First-principles data

YNb2Fe2 [I4/mmm] was studied in r2SCAN meta-GGA, where its mean atoms-in-molecules (AIM) basin volume for Y equals 15.7 Å^3, its mean atoms-in-molecules (AIM) basin volume for Nb equals 17.9 Å^3 and its mean atoms-in-molecules (AIM) basin volume for Fe equals 19.5 Å^3.
Within r2SCAN meta-GGA, triclinic AuSiF$_6$ [P-1] is found to have a mean atoms-in-molecules (AIM) basin volume for Au of 19.1 Å^3, a mean atoms-in-molecules (AIM) basin volume for Si of 2.3 Å^3 and a mean atoms-in-molecules (AIM) basin volume for F of 13.2 Å^3.
tetragonal C$_{24}$H$_{24}$BN [I-42m] was studied in r²SCAN+rVV10, where its mean atoms-in-molecules (AIM) basin volume for C equals 11.6 Å^3, its mean atoms-in-molecules (AIM) basin volume for H equals 6.2 Å^3, its mean atoms-in-molecules (AIM) basin volume for B equals 2.3 Å^3 and its mean atoms-in-molecules (AIM) basin volume for N equals 15.7 Å^3.
orthorhombic MgAg$_3$Zn$_2$ [Cmmm] was studied in r2SCAN meta-GGA, where its mean atoms-in-molecules (AIM) basin volume for Mg equals 5.9 Å^3, its mean atoms-in-molecules (AIM) basin volume for Ag equals 21.1 Å^3 and its mean atoms-in-molecules (AIM) basin volume for Zn equals 14.1 Å^3.
Within r2SCAN meta-GGA, CrRh4AuGa2 [P4/mmm] is found to have a mean atoms-in-molecules (AIM) basin volume for Cr of 9.4 Å^3, a mean atoms-in-molecules (AIM) basin volume for Rh of 15.8 Å^3, a mean atoms-in-molecules (AIM) basin volume for Au of 17.4 Å^3 and a mean atoms-in-molecules (AIM) basin volume for Ga of 11.3 Å^3.
Within r2SCAN meta-GGA, cubic ScFe$_4$As$_{12}$ [Im-3] is found to have a mean atoms-in-molecules (AIM) basin volume for Sc of 12.2 Å^3, a mean atoms-in-molecules (AIM) basin volume for Fe of 11.0 Å^3 and a mean atoms-in-molecules (AIM) basin volume for As of 18.8 Å^3.
monoclinic KMnNpTe$_3$ [P2$_1$/m] was studied in r²SCAN+rVV10, where its mean atoms-in-molecules (AIM) basin volume for K equals 22.5 Å^3, its mean atoms-in-molecules (AIM) basin volume for Mn equals 15.9 Å^3, its mean atoms-in-molecules (AIM) basin volume for Np equals 23.6 Å^3 and its mean atoms-in-molecules (AIM) basin volume for Te equals 47.9 Å^3.
rhombohedral KNdS$_2$ [R-3m] was studied in r²SCAN+rVV10, where its mean atoms-in-molecules (AIM) basin volume for K equals 21.0 Å^3, its mean atoms-in-molecules (AIM) basin volume for Nd equals 19.2 Å^3 and its mean atoms-in-molecules (AIM) basin volume for S equals 34.8 Å^3.
Within r²SCAN+U, triclinic CuMn$_2$(AsO$_4$)$_2$ [P-1] is found to have a mean atoms-in-molecules (AIM) basin volume for Cu of 11.9 Å^3, a mean atoms-in-molecules (AIM) basin volume for Mn of 11.1 Å^3, a mean atoms-in-molecules (AIM) basin volume for As of 7.4 Å^3 and a mean atoms-in-molecules (AIM) basin volume for O of 14.6 Å^3.
Within r2SCAN meta-GGA, Co3Ga3Ge [R-3m] is found to have a mean atoms-in-molecules (AIM) basin volume for Co of 12.2 Å^3, a mean atoms-in-molecules (AIM) basin volume for Ga of 13.0 Å^3 and a mean atoms-in-molecules (AIM) basin volume for Ge of 15.2 Å^3.
trigonal Ca$_4$Bi$_2$O$_9$ [P-3c1] was studied in r2SCAN meta-GGA, where its mean atoms-in-molecules (AIM) basin volume for Ca equals 12.0 Å^3, its mean atoms-in-molecules (AIM) basin volume for Bi equals 13.6 Å^3 and its mean atoms-in-molecules (AIM) basin volume for O equals 15.7 Å^3.
triclinic C$_{19}$H$_{18}$ClNO [P-1] was studied in r²SCAN+rVV10, where its mean atoms-in-molecules (AIM) basin volume for C equals 10.5 Å^3, its mean atoms-in-molecules (AIM) basin volume for H equals 5.7 Å^3, its mean atoms-in-molecules (AIM) basin volume for O equals 16.0 Å^3, its mean atoms-in-molecules (AIM) basin volume for N equals 13.2 Å^3 and its mean atoms-in-molecules (AIM) basin volume for Cl equals 32.7 Å^3.
Within r2SCAN meta-GGA, trigonal SrPdTeO$_6$ [P312] is found to have a mean atoms-in-molecules (AIM) basin volume for Sr of 17.7 Å^3, a mean atoms-in-molecules (AIM) basin volume for Pd of 11.1 Å^3, a mean atoms-in-molecules (AIM) basin volume for Te of 8.7 Å^3 and a mean atoms-in-molecules (AIM) basin volume for O of 14.9 Å^3.
Within r2SCAN meta-GGA, Ba2Ca3Zn2 [Cmmm] is found to have a mean atoms-in-molecules (AIM) basin volume for Ba of 42.4 Å^3, a mean atoms-in-molecules (AIM) basin volume for Ca of 27.6 Å^3 and a mean atoms-in-molecules (AIM) basin volume for Zn of 46.3 Å^3.
trigonal WAlSi [P3$_2$12] was studied in r2SCAN meta-GGA, where its mean atoms-in-molecules (AIM) basin volume for W equals 20.6 Å^3, its mean atoms-in-molecules (AIM) basin volume for Al equals 5.6 Å^3 and its mean atoms-in-molecules (AIM) basin volume for Si equals 16.3 Å^3.
Within r2SCAN meta-GGA, tetragonal Ta$_2$PdPt$_9$ [P4/mmm] is found to have a mean atoms-in-molecules (AIM) basin volume for Ta of 11.6 Å^3, a mean atoms-in-molecules (AIM) basin volume for Pd of 14.4 Å^3 and a mean atoms-in-molecules (AIM) basin volume for Pt of 16.5 Å^3.
Within r2SCAN meta-GGA, orthorhombic Pd$_4$SnB [Cmc2$_1$] is found to have a mean atoms-in-molecules (AIM) basin volume for Pd of 17.0 Å^3, a mean atoms-in-molecules (AIM) basin volume for Sn of 17.2 Å^3 and a mean atoms-in-molecules (AIM) basin volume for B of 6.4 Å^3.
Within r2SCAN meta-GGA, hexagonal Ti$_6$MnTe$_2$ [P-62m] is found to have a mean atoms-in-molecules (AIM) basin volume for Ti of 13.0 Å^3, a mean atoms-in-molecules (AIM) basin volume for Mn of 22.6 Å^3 and a mean atoms-in-molecules (AIM) basin volume for Te of 29.1 Å^3.
Within r2SCAN meta-GGA, orthorhombic ScAg$_2$Zn$_6$ [Immm] is found to have a mean atoms-in-molecules (AIM) basin volume for Sc of 11.9 Å^3, a mean atoms-in-molecules (AIM) basin volume for Ag of 18.2 Å^3 and a mean atoms-in-molecules (AIM) basin volume for Zn of 16.2 Å^3.
Within r2SCAN meta-GGA, monoclinic Ca$_{13}$In$_{14}$ [C2/m] is found to have a mean atoms-in-molecules (AIM) basin volume for Ca of 16.8 Å^3 and a mean atoms-in-molecules (AIM) basin volume for In of 40.5 Å^3.
NaTlSnBr6 [P-31c] was studied in r²SCAN+rVV10, where its mean atoms-in-molecules (AIM) basin volume for Na equals 9.5 Å^3, its mean atoms-in-molecules (AIM) basin volume for Tl equals 32.5 Å^3, its mean atoms-in-molecules (AIM) basin volume for Sn equals 14.8 Å^3 and its mean atoms-in-molecules (AIM) basin volume for Br equals 40.5 Å^3.
triclinic C$_{26}$H$_{26}$Br$_2$N$_4$O$_2$ [P-1] was studied in r²SCAN+rVV10, where its mean atoms-in-molecules (AIM) basin volume for C equals 9.2 Å^3, its mean atoms-in-molecules (AIM) basin volume for H equals 6.7 Å^3, its mean atoms-in-molecules (AIM) basin volume for O equals 17.5 Å^3, its mean atoms-in-molecules (AIM) basin volume for N equals 13.5 Å^3 and its mean atoms-in-molecules (AIM) basin volume for Br equals 35.8 Å^3.
Within r²SCAN+rVV10, triclinic C$_{20}$H$_{20}$N$_2$O$_6$ [P-1] is found to have a mean atoms-in-molecules (AIM) basin volume for C of 9.2 Å^3, a mean atoms-in-molecules (AIM) basin volume for H of 5.4 Å^3, a mean atoms-in-molecules (AIM) basin volume for O of 15.7 Å^3 and a mean atoms-in-molecules (AIM) basin volume for N of 13.4 Å^3.
monoclinic ZnGeF$_4$ [C2/c] was studied in r²SCAN+rVV10, where its mean atoms-in-molecules (AIM) basin volume for Zn equals 8.9 Å^3, its mean atoms-in-molecules (AIM) basin volume for Ge equals 17.3 Å^3 and its mean atoms-in-molecules (AIM) basin volume for F equals 13.9 Å^3.
Within r2SCAN meta-GGA, Mg2MnAu9 [P4/mmm] is found to have a mean atoms-in-molecules (AIM) basin volume for Mg of 5.6 Å^3, a mean atoms-in-molecules (AIM) basin volume for Mn of 11.3 Å^3 and a mean atoms-in-molecules (AIM) basin volume for Au of 20.5 Å^3.
Ni2PuO6 [Pnnm] was studied in r²SCAN+U, where its mean atoms-in-molecules (AIM) basin volume for Ni equals 8.2 Å^3, its mean atoms-in-molecules (AIM) basin volume for Pu equals 13.0 Å^3 and its mean atoms-in-molecules (AIM) basin volume for O equals 12.0 Å^3.
monoclinic Nb$_4$Cr$_2$Al$_3$C$_3$ [C2/c] was studied in r2SCAN meta-GGA, where its mean atoms-in-molecules (AIM) basin volume for Nb equals 14.3 Å^3, its mean atoms-in-molecules (AIM) basin volume for Cr equals 11.5 Å^3, its mean atoms-in-molecules (AIM) basin volume for Al equals 16.8 Å^3 and its mean atoms-in-molecules (AIM) basin volume for C equals 10.7 Å^3.
Within r²SCAN+rVV10, La2I5Cl [Pm] is found to have a mean atoms-in-molecules (AIM) basin volume for La of 22.1 Å^3, a mean atoms-in-molecules (AIM) basin volume for I of 43.4 Å^3 and a mean atoms-in-molecules (AIM) basin volume for Cl of 28.9 Å^3.
monoclinic Rb$_2$ScPu$_3$O$_{12}$ [C2/m] was studied in r²SCAN+U, where its mean atoms-in-molecules (AIM) basin volume for Rb equals 31.6 Å^3, its mean atoms-in-molecules (AIM) basin volume for Sc equals 8.4 Å^3, its mean atoms-in-molecules (AIM) basin volume for Pu equals 13.8 Å^3 and its mean atoms-in-molecules (AIM) basin volume for O equals 16.8 Å^3.
Y4CoIn [C2/c] was studied in r2SCAN meta-GGA, where its mean atoms-in-molecules (AIM) basin volume for Y equals 22.1 Å^3, its mean atoms-in-molecules (AIM) basin volume for Co equals 29.4 Å^3 and its mean atoms-in-molecules (AIM) basin volume for In equals 46.6 Å^3.
NdRh3Si2 [Imma] was studied in r2SCAN meta-GGA, where its mean atoms-in-molecules (AIM) basin volume for Nd equals 18.6 Å^3, its mean atoms-in-molecules (AIM) basin volume for Rh equals 18.3 Å^3 and its mean atoms-in-molecules (AIM) basin volume for Si equals 11.7 Å^3.
Within r2SCAN meta-GGA, triclinic potassium tricyanomethide [P-1] is found to have a mean atoms-in-molecules (AIM) basin volume for K of 20.5 Å^3, a mean atoms-in-molecules (AIM) basin volume for C of 10.6 Å^3 and a mean atoms-in-molecules (AIM) basin volume for N of 23.2 Å^3.